HISS run on an O vacancy with added F near the interface of orthorhombic Hf0.5Zr0.5O2(100) on amorphous SiO2, 1.8 Å into the orthorhombic Hf0.5Zr0.5O2 from interface 1 (remark: one site in one model; the same calculation in HSE06 missed its lab check) finished: transition level above valence band of orthorhombic Hf0.5Zr0.5O2 (+1/0) = 5.68 eV
TASK run on O vacancy near the interface of orthorhombic Hf₀.₅Zr₀.₅O₂(100) on amorphous Al₂O₃, distance to interface 2 = 5.1 Å, in a-Al₂O₃, Al coordination number 3 (remark: one site in one model; a metastable level in HSE06; the same calculation in HSE06 missed its lab check) finished: transition level above valence band of orthorhombic Hf0.5Zr0.5O2 (+1/0) = 2.73 eV